HSE06 run on oxygen vacancy near the interface between amorphous Al2O3 and ZnO(11-20), 2.4 Å inside the ZnO layer from interface no. 2, 4-fold Zn coordination (remark: one site in one model; shallow levels aren't counted) finished: stable charge with the Fermi level at the VBM of ZnO = 2 e, stable charge with the Fermi level at the CBM of ZnO = 0.00 e